Calculated properties

[r²SCAN+U+rVV10] MnSbF8 (P21): volume = 12.3 Å³/atom
[DFT-r2SCAN] Cs2CuSbBr6 (Fm-3m): electronic permittivity by r2SCAN = 6.48
[r²SCAN+rVV10] Eu2TaO2N2 (I4/mmm, no. 139): volume = 14.2 Å³/atom
[r²SCAN+rVV10] ScSiSe3 (P-31m, no. 162): net magnetic moment = 0.00 μB/atom